Formula & System & Functional & Remark & Initial-state O 1s binding energy relative to the average for oxygen in the defect-free film [eV] & Initial-state O 1s core-level binding energy shift relative to the same atom in the defect-free structure [eV] \\
\hline
a-InGaZnO4 at a low density of 5.24 g/cm³ & O atom (bonded to 2 Ga and 1 Zn; 2.87 Å from the defect) at an O vacancy holding one H (charge -1; as H on metal; the missing O was bonded to 2 In and 2 Zn; nearest metals In at 1.7 Å, Zn at 1.8 Å, In at 2.1 Å, Zn at 2.3 Å and Ga at 3.4 Å) & r²SCAN & not checked against measurements; a learned potential made the glass; it may ionize in a larger cell; metals trap two of the electrons, and in HSE06 such forms are almost never as stable as charge +1; without the cell's charged background, about 0.2 eV higher per unit of positive charge; with the core hole its sign may differ & 0.19 & 0.08 \\